Computed values

monoclinic YSc$_{3}$Al$_{2}$N$_{6}$ (C2), +1% equibiaxial strain in (001)
functional: DFT-PBE
orientationally averaged effective hole mass (harmonic average): 0.406 m₀
elastic strain energy: 3.173 meV per atom
mean in-plane normal stress in the tension-positive convention: 4.455 GPa